1. KTiOTe (space group Pmm2), (010) biaxial strain, ε = +1%: PBE a 3.648 Å, b 4.778 Å, lattice constant c 6.391 Å, theoretical density 3.437 g/cm^3, avg. NN distance r_NN 2.352 Å, shortest bond length from Ti to its first coordination sphere 1.946 Å
2. ordered Sn0.5Ge0.25Si0.25 (space group Pmm2), (001) biaxial strain, ε = -2%: LDA a 4.109 Å, b 4.168 Å, lattice constant c 6.145 Å, theoretical density 5.335 g/cm^3, avg. NN distance r_NN 2.507 Å, shortest bond length from Si to its first coordination sphere 2.436 Å
3. RbMnSO4 (space group P21/c): PBE+U a 5.665 Å, b 9.078 Å, lattice constant c 10.67 Å, β angle of the conventional unit cell 109.7 deg
4. Ru4PtCu4Al3 (space group Cm): PBE a 8.189 Å, b 4.773 Å, lattice constant c 8.496 Å, theoretical density 9.555 g/cm^3, avg. NN distance r_NN 2.429 Å, β angle of the conventional unit cell 102.0 deg
5. indium(II) sulfide (InS), sheet: r2SCAN a 3.918 Å, b 11.01 Å, avg. NN distance r_NN 2.528 Å, distance between the outermost atomic planes 3.098 Å, shortest bond length from S to its first coordination sphere 2.528 Å, maximum first-shell S–neighbour separation r_max 2.584 Å
6. ordered GaP0.6As0.4 (space group R3m): PBE a 3.960 Å, lattice constant c 48.51 Å, theoretical density 4.471 g/cm^3, avg. NN distance r_NN 2.407 Å, shortest bond length from Ga to its first coordination sphere 2.383 Å, maximum first-shell Ga–neighbour separation r_max 2.484 Å
7. Y2CrB6C4 (space group Pbam): PBE a 5.694 Å, b 11.32 Å, lattice constant c 3.753 Å
8. η2-AlCu, (001) biaxial strain, ε = +3%: r2SCAN a 12.32 Å, b 4.188 Å, lattice constant c 6.858 Å, theoretical density 5.274 g/cm^3, avg. NN distance r_NN 2.462 Å, shortest bond length from Al to its first coordination sphere 2.411 Å [experiment: unstrained AlCu (η, C2/m): density = 5.31 g/cm³]
9. ordered Sn0.125Si0.875C (space group R3m): PBEsol a 3.140 Å, lattice constant c 61.85 Å, theoretical density 3.880 g/cm^3, avg. NN distance r_NN 1.894 Å, shortest bond length from C to its first coordination sphere 1.841 Å, maximum first-shell C–neighbour separation r_max 2.042 Å
10. ordered CdTe0.25S0.75 (space group P-43m), +1.6% uniaxial strain parallel to [111]: PBEsol a 6.010 Å, theoretical density 5.153 g/cm^3, avg. NN distance r_NN 2.578 Å, shortest bond length from S to its first coordination sphere 2.551 Å, maximum first-shell S–neighbour separation r_max 2.561 Å, average lateral strain -0.502 %
11. KLiTa2O6 (space group R3), under an applied pressure of 3 GPa: PBEsol a 5.470 Å, lattice constant c 13.78 Å, theoretical density 7.029 g/cm^3, avg. NN distance r_NN 2.017 Å, shortest bond length from Ta to its first coordination sphere 1.929 Å, maximum first-shell Ta–neighbour separation r_max 2.039 Å
12. Au2In (space group P63/mmc): PBEsol a 4.748 Å, lattice constant c 5.685 Å, theoretical density 15.22 g/cm^3, avg. NN distance r_NN 2.775 Å
13. HfTa2NbC4 (space group Cmmm), +3% uniaxial strain along [100]: PBE a 6.581 Å, b 8.995 Å, lattice constant c 3.160 Å, theoretical density 12.10 g/cm^3, avg. NN distance r_NN 2.245 Å, shortest bond length from Hf to its first coordination sphere 2.264 Å
14. Rb2AgFe3F12 (space group C2/m): PBE+U a 12.86 Å, b 7.588 Å, lattice constant c 7.465 Å, β angle of the conventional unit cell 124.2 deg
15. RbCaBr2I (space group Pmma), -1.2% uniaxial strain along [001]: PBE a 8.513 Å, b 5.711 Å, lattice constant c 8.392 Å, theoretical density 3.356 g/cm^3, avg. NN distance r_NN 3.078 Å, shortest bond length from Rb to its first coordination sphere 3.687 Å
16. CaCuOS (space group Pmmm), at 1.5 GPa: PBE a 3.647 Å, b 4.062 Å, lattice constant c 4.436 Å, theoretical density 3.833 g/cm^3, avg. NN distance r_NN 2.252 Å, shortest bond length from Cu to its first coordination sphere 2.031 Å